{"formula": "hydroxylated α-cristobalite SiO2(101) (single silanols, 4.9 OH/nm²)", "case": "loss peak (mostly the O-H stretch of weakly hydrogen-bonded OH bonded to Si; the higher in wavenumber of 2 such) in the infrared difference spectrum (after less before, reacting groups only, field normal to the surface, 20 cm-1 line width) of the step O-HfBr3* + NH3 → O-HfBr2(NH2)* + HBr (earlier: HfBr4 binds at O-H and loses Br as HBr), in-plane cell area of 1.6 nm²", "xc": "r2SCAN+rVV10", "remark": "such values missed their lab check in r2SCAN+rVV10; the product may have lower forms", "wave number (harmonic) [cm^-1]": 3779}
{"formula": "amorphous InGaZnO4 with an amorphous SiO2 overlayer", "case": "added N atom (bonded to 1 Si at 1.70 Å, 2 Zn at 1.93 to 2.10 Å and 1 In at 2.12 Å; 0.3 Å into the amorphous InGaZnO4 from the interface) at an O vacancy with 2 N in place of 2 O beside it (charge +5; spin moment 1 μB; 1.4 Å into the amorphous InGaZnO4 from the interface) in a stack", "xc": "HSE06 ΔSCF", "remark": "atoms' shifts narrowly missed their lab check; one small model of the interface; the mean of any spin-split line; includes a wider rearrangement of the stack; an unsure alignment; atoms move off their sites; the defect has rebonded away from its first site", "N 1s core-level binding energy referenced to the a-InGaZnO4 VBM (calibrated against one experimental line) [eV]": 394.27}
{"formula": "2H-AlN", "case": "complex of Be substituting for Al and C substituting for N (BeAl–CN), charge -1, spin 1/2, about C3v symmetry, nucleus: Al with 3 N at 1.89 to 1.93 Å and 1 C at 1.90 Å, 1.9 Å from the atom with the most spin, mean of 3 alike", "xc": "PBEsol on HSE06 geometries", "remark": "the isotropic part lacks core polarization", "a_iso(²⁷Al) [MHz]": -21.9, "²⁷Al dipolar hyperfine coupling b (A_∥ = a_iso + 2b) [MHz]": 2.11}
{"formula": "HfO2 in the polar orthorhombic Pca2_1 structure with Ca replacing 3.12% of the cations and O vacancies on 1.56% (compensating) and 3.12% (uncompensated) of the O sites", "case": "cell relaxed to zero stress, single Hf31CaO61 SQS, all units switched together via the tetragonal structure", "xc": "r²SCAN", "remark": "not checked against measurements; probably an upper bound", "activation barrier for ferroelectric switching [meV per formula unit]": 66.2}
{"formula": "transition state for the gas-phase protolysis reaction WOCl4 + CH3SH → WO(CH3S)Cl3 + HCl", "case": "on the singlet potential energy surface", "xc": "ωB97X-D3(BJ)", "breaking W–Cl bond length [Å]": 2.76, "MBO of the breaking W–Cl bond": 0.44, "breaking H–S bond length [Å]": 1.65, "MBO of the breaking H–S bond": 0.43, "W···S separation in the nascent bond [Å]": 2.50, "Mayer bond order of the developing tungsten–sulfur bond": 0.76}
{"formula": "bare W(110)", "case": "surface W atom (bonded to 10 W, and to Cl and Al of the adsorbate; 0.1 Å above the adsorbate-free surface's top heavy atom) beside intact adsorbed AlMe2Cl, coverage 0.88 per nm²", "xc": "RPBE ΔSCF on r2SCAN+rVV10 geometries", "remark": "its lab check passed, but had no case like this; at best metastable, as a reacted form is lower", "W 4f7/2 binding energy (referenced to the Fermi level, calibrated to one measured line) [eV]": 31.34, "W 4f7/2 relative binding energy (substrate line set to zero) [eV]": -0.05}
{"formula": "amorphous In-Zn oxide (In:Zn = 1:3)", "case": "O atom (bonded to 2 In and 2 Zn at 1.96 to 2.20 Å), defect-free, quenched sample 5", "xc": "r2SCAN with semicore states", "remark": "such values missed their lab check; a learned potential made the glass; the sign means little, as η is near 1", "¹⁷O C_Q [MHz]": 2.37}
{"formula": "clean m-ZrO2(-111)", "case": "surface Zr atom (bonded to 6 O, and to F of the adsorbate; 1.6 Å below the adsorbate-free surface's top heavy atom; one of 3 alike) beside the adsorbed product of the step WF5* → WF4* + F* (earlier: WF6 dissociates at its bond to F), coverage = 0.75/nm2", "xc": "PBEsol ΔSCF on r2SCAN+rVV10 geometries", "remark": "its lab check passed, but had no case like this; the product may have lower forms; less sure for a transition metal in a compound", "Zr 3d5/2 relative binding energy (substrate line set to zero) [eV]": 0.28}
{"formula": "(11-20) surface of α-AlF3", "case": "reaction Al(C2H5)2* + F* → Al vacancy + AlF(C2H5)2(g) at a top Al atom (originally bonded to 5 F), surface area of 1.39 nm² per cell", "xc": "ωB97M-V//r2SCAN+rVV10", "remark": "not checked against measurements; a state may be metastable", "etch product desorption energy [eV]": 2.80}
{"formula": "transition state for aqueous cleavage of the Ta-O bond in the TaO(OH)2-OTaO(OH)2 cluster model of Ta2O5 by OH⁻", "case": "4 further explicit waters, etchant at 1 mol/L, hydrolysis; at this point: Ta-O breaks", "xc": "B3LYP-D4/C-PCM", "Ta–O_LG distance (LG: leaving group) [Å]": 2.930, "magnitude of the imaginary frequency ν‡ [cm^-1]": 69}
{"formula": "V_O in a-Ga-Sn-Zn-O (Ga:Sn:Zn = 1:2:4)", "case": "avg. of 3 O sites, NN = 1 Ga + 1 Sn + 2 Zn", "xc": "HSE06", "remark": "a learned potential made the glass; not checked against measurements; the RPA puts such levels lower in energy; some of its traps are shallow in r2SCAN, and may ionise in a larger cell", "(0/2+) defect level below the bottom of the conduction band [eV]": -0.06, "E_c − E(+2/0), both charge states taken after any downhill hop [eV]": -0.19, "E_CBM − E(+2/0) with both charge states at the same site [eV]": -0.06}
{"formula": "elementary step CF3CCHC(CF3)O* → CF3CCHC(CF2)O* + F* on the Al/Cu-terminated θ-CuAl2(101) surface", "xc": "rev-vdW-DF2", "remark": "this method missed its lab check", "E_a from the adsorbed reactant [eV]": 0.17}
{"formula": "C2H5* → C2H4* + H* on the Al-terminated NiAl(100) surface", "xc": "r2SCAN+rVV10//rev-vdW-DF2", "remark": "the same calculation in rev-vdW-DF2 missed its lab check", "E_a from the adsorbed reactant [eV]": 1.05}
{"formula": "deposition of TiSi2(s) from TiBr4(g) and 4 SiH3CH3(g), releasing 2 SiBr2(g), 4 H2(g) and 4 CH4(g)", "xc": "RPBE//rev-vdW-DF2", "remark": "this method missed its lab check, putting depositions too far uphill", "reaction energy (electronic) [eV]": 1.63, "Gibbs free energy of reaction at 200 °C and 1 bar partial pressure of each gas [eV]": -1.07, "Gibbs free energy of reaction at 300 °C and 1 bar partial pressure of each gas [eV]": -1.62, "Gibbs free energy of reaction at 400 °C and 1 bar partial pressure of each gas [eV]": -2.17}
{"formula": "the reaction CH2N(CH)CH2* → CH2NCH2* + CH* on Pt(111)", "xc": "rev-vdW-DF2", "C-N bond length in the transition state (breaking bond) [Å]": 2.18, "absolute value of the transition-state imaginary frequency, frozen slab [cm^-1]": 265, "total net Bader charge of the adsorbed species in the TS geometry [e]": -0.01, "zero-point energy correction to the forward activation energy [eV]": -0.09}
{"formula": "Hf", "sg": "P63/mmc", "case": "F trapped at a vacancy", "xc": "RPBE on rescaled r2SCAN geometries", "remark": "not checked against measurements", "log₁₀(N_vac/N_host) for a trapped F fraction of 0.5 at T = 100 °C": -12.5, "log₁₀(N_vac/N_host) for a trapped F fraction of 0.5 at T = 400 °C": -7.3, "log₁₀(N_vac/N_host) for a trapped F fraction of 0.5 at T = 800 °C": -4.9}